Simulation summary

Q: What does PBE give for monoclinic In₂GeSnO₇ (Cm, #8) (remark: doubtful)?
A: The a is 6.709 Å.

Q: What does PBEsol give for double perovskite Cs₂KScCl₆?
A: The D_calc is 2.952 g/cm³, the average distance from each atom to its closest neighbor is 2.788 Å, the a is 10.82 Å and the average distance from the Sc site to its 6 nearest neighbors is 2.468 Å.
Experiment gives Cs2KScCl6 (Fm-3m) a = 10.873 Å (elpasolite).

Q: What does PBE give for HfWVC3 (P-3m1) (at 10 GPa)?
A: The min. optical phonon freq. at Γ (imag. as negative) is 52.23 cm^-1.

Q: What does HSE06@PBE give for monoclinic GeSi₂O₆ (C2, #5) ((100) plane strained biaxially by +1%)?
A: The theoretical minimum direct energy gap is 6.466 eV.